Formula & Space group & System & Method & Calculated Eg [eV] \\
\hline
chalcopyrite MgGeSb2 & - & - & LC-ωPBE & 5.06 \\
Al4ScY3 (110) surface & No. 123 & t_film = 4.9 Å & HSE & 0.00 \\
MoTi4 (010) surface & No. 11 & t_film = 4.4 Å & BEEF-vdW & 0.00 \\
Ru5ZrSc4 (110) surface & No. 123 & t_film = 4.5 Å & HISS & 0.00 \\